DFT results

Formula, Symmetry, Functional, Result
tetragonal Ca2Ag3Zn4Al, "P-4m2, tetragonal", r²SCAN, Al quadrupolar coupling constant C_Q (absolute value) 3.85 MHz; maximum aluminum nuclear quadrupole resonance (NQR) frequency 1.15 MHz
triclinic C32H32Br2N4Pd, "P-1, triclinic", r2SCAN+rVV10, atomic volume 10.3 A^3/atom
orthorhombic Sc12Ni5Ga, "Immm, orthorhombic", r²SCAN, NN Ni–Ni separation 2.33 Å; nearest-neighbour Sc–Ni distance 2.49 Å; nearest-neighbour Sc–Ga distance 3.02 Å
Li8Mn2Pa2O11, P1, r2SCAN+U, average QTAIM atomic volume of Li 3.2 Å³; average QTAIM atomic volume of Mn 10.4 Å³; average QTAIM atomic volume of Pa 16.9 Å³; average QTAIM atomic volume of O 16.0 Å³
orthorhombic BiCd2O2(AsO4), "Cmc2_1, orthorhombic", r²SCAN, number of electrons in occupied 6s states per Bi atom 1.7; normalized first moment of the occupied Bi 6s projected density of states about the VBM -7.85 eV; number of electrons in occupied 6p states per Bi atom 1.4; normalized first moment of the occupied Bi 6p projected density of states about the VBM -2.92 eV; number of electrons in occupied 4d states per Cd atom 9.9; normalized first moment of the occupied Cd 4d projected density of states about the VBM -6.50 eV
C6H18N4O4, P21/c, r2SCAN+rVV10 shifted to the HSE06 gap, absorption threshold for vertical transitions at α = 1 μm⁻¹ 7.14 eV; theoretical onset energy in excess of the band gap E_g 0.12 eV; absorption threshold for vertical transitions at α = 10 μm⁻¹ 7.24 eV; absorption coefficient at 589 nm from direct transitions 0.00 per μm; ideal solar cell efficiency for a 0.5 μm thick absorber with direct absorption only 0.0 %
La2RuIrIn4, Amm2, r²SCAN, average interband contribution to Im(ε) in the 800–2500 nm range 22
Fr2KEuBr6, Fm-3m, r2SCAN+rVV10, saturation magnetic polarisation J_s 0.17 T
tetragonal KCuC2, "P4_2/mmc, tetragonal", r²SCAN, elastic shear modulus 15.9 GPa; elastic modulus (E) 41.0 GPa; negative ratio of transverse to axial strain 0.29; density 2.34 g/cc; bulk modulus B 15.9 GPa; universal anisotropy index A^U 31
U6Fe16Si7C, Fm-3m, r²SCAN, number of electrons in occupied 6d states per U atom 3.3; number of electrons in occupied 5f states per U atom 2.8; occupied U 5f band centre relative to E_F -0.98 eV; number of electrons in occupied 3d states per Fe atom 6.7; occupied Fe 3d band centre relative to E_F -2.62 eV; number of electrons in occupied 3p states per Si atom 3.0
ScPtGe, Pnma, r²SCAN, bulk modulus K 148 GPa
orthorhombic LaRhSn, "Pnma, orthorhombic", r²SCAN, absorptive part of the interband relative permittivity at 3 eV 14; absorptive part of the interband relative permittivity at 5 eV 9.5